DFT results

[DD-PBE0 on r2SCAN+rVV10 geometries] rutile TiO₂ codoped with 2 La_Ti and 1 W_Ti per 8 f.u., lowest in energy of the arrangements tried, cell shape and volume relaxed, space group P1 (remark: not checked against measurements; the rutile cell is partly reconstructed): calculated band gap = 4.55 eV
[HSE06 on r2SCAN+rVV10 geometries] bilayer α-In₂Se₃ with AbBcA BaCcB stacking (tetrahedral sides facing away from each other), biaxial strain of +1%, stacking sequence read from the bottom up, capital letters denote anions (remark: not checked against measurements): calculated band gap = 1.31 eV
[LDA] antipolar orthorhombic (Pbca) HfO2 with uncompensated vacancies on 3.12% of the O sites, clamped to the polar phase's (001) plane at 0% biaxial strain, in its own lowest orientation, Hf32O62 cell (remark: not checked against measurements): calculated band gap (counting any defect levels) = 1.33 eV
[HSE06 on r2SCAN+rVV10 geometries] Ti-doped m-HfO₂ (P21/c), 37.5 cat% Ti, fully relaxed, single Hf₂₀Ti₁₂O₆₄ SQS (remark: not checked against measurements): calculated band gap (counting any defect levels) = 4.24 eV